First-principles data

compound & space group & case & functional & remark & calculated electronic band gap [eV] & experimental value \\
\hline
NiLu2S4 & Fd-3m & - & HSE06 & not the ground state & 0.00 & - \\
Al2Se3 & Pna21 & at 1.5 GPa & PBE0 & - & 2.56 & Al2Se3 (defect wurtzite, P63mc) at ambient pressure: band gap 3.1 eV (300 K) \\
cubic Rh-Co compound Rh$_7$Co & Fm$\bar{3}$m & - & HISS & not the ground state & 0.00 & - \\
cubic Cr-Ir compound Cr$_2$Ir & Fd$\bar{3}$m & +1% biaxial strain in the (001) plane & TM & - & 0.00 & - \\
orthorhombic Sc$_2$SbSe & Pmmn & - & HSE06 & - & 0.00 & - \\
orthorhombic Zn3SSeTe & No. 44 & +3% axial strain in the [010] direction & GLLB-SC & - & 1.84 & - \\
monoclinic GaSbO$_4$ & C2/m & +2.25% shear strain between [010] and [001] & HSE06 & - & 3.21 & - \\
orthorhombic nickel molybdenum oxide NiMoO$_4$ & Cmcm & spins up-down-up-down & HSE06 & - & 4.37 & NiMoO4 (C2/m): band gap 2.2 eV \\
monoclinic BiYSr$_2$O$_2$Te$_3$ & Cm & - & HSE06 & - & 2.44 & - \\
Ti3GaC & Pm-3m & - & PBEsol+DMFT & - & 0.00 & - \\
tetragonal ordered PbTe$_{0.5}$S$_{0.5}$ & P4/mmm & - & HSE06 & - & 0.49 & - \\
orthorhombic hafnium titanium vanadium nitride HfTiVN$_4$ & Cmc2$_1$ & - & HSE06 & - & 0.00 & - \\
monoclinic C$_6$H$_8$N$_2$Se$_2$ & P2$_1$/c & - & r2SCAN+D3(BJ)+SOC & doubtful: the k-mesh, or the interpolation on it, may be too coarse & 0.00 & - \\
hexagonal Ca-La-Gd-Cu compound CaLaGdCu$_6$ & P6/mmm & - & r²SCAN & - & 0.00 & - \\
orthorhombic indium copper lead sulfide InCuPbS$_3$ & Cmcm & - & HSE06 & doubtful: the k-points may have missed a band edge, or a crossing of bands & 1.43 & - \\
tetragonal iron zinc silicide Fe$_2$ZnSi & P4/mmm & +3% uniaxial strain along [001] & PBEsol & - & 0.00 & - \\
WRu3CoSi5 & P4mm & +2.4% biaxial strain in the (001) plane & HSE06 & - & 0.00 & - \\
Ag2PdF3Br & Amm2 & - & r²SCAN & - & 0.77 & - \\
Ti4MoGeSi2 & Imm2 & +1.2% biaxial strain in the (001) plane & HISS & - & 0.00 & - \\
orthorhombic Ta-Rh compound TaRh$_5$ & Cmmm & -0.5% biaxial strain in the (010) plane & HSE06 & - & 0.00 & - \\
hexagonal tungsten nickel phosphide WNiP & P$\bar{6}$2m & -2.4% uniaxial strain along [0001] & PBEsol+DMFT & - & 0.00 & - \\
orthorhombic ordered K$_{0.25}$Cs$_{0.75}$I & Cmmm & - & r²SCAN & - & 4.40 & - \\
monoclinic Sn$_6$Pb$_2$Se$_7$S & Cm & - & PBEsol0 & - & 1.43 & - \\
HfZrV6Ge4 & Amm2 & - & HSE06 & - & 0.00 & - \\
monoclinic SnCdAg$_2$Se$_2$Te$_2$ & C2 & - & r2SCAN50 & - & 2.96 & - \\
orthorhombic calcium cobalt copper oxide Ca$_2$Co$_2$CuO$_5$ & Amm2 & - & v2-sregTM & - & 0.00 & - \\
hexagonal magnesium sulfide MgS & P6$_3$mc & started as P63mc & LDA & - & 3.21 & - \\
CaMgCu2As2 & P-3m1 & - & HSE12s & - & 0.46 & - \\
trigonal rhodium zinc antimonide Rh$_3$Zn$_2$Sb & P$\bar{3}$m1 & -0.8% uniaxial strain along [11-20] & PBEsol & - & 0.00 & - \\
orthorhombic Cd-Pt-Sn compound Cd$_2$PtSn & Cmc2$_1$ & +0.5% uniaxial strain along [001] & r²SCAN & - & 0.00 & - \\
orthorhombic potassium oxide KO & Cmce & +1.5% uniaxial strain along [100] & LDA & - & 2.54 & - \\
Zr3TiO8 & P-43m & +1.2% biaxial strain in the (001) plane & PBEsol & - & 3.34 & - \\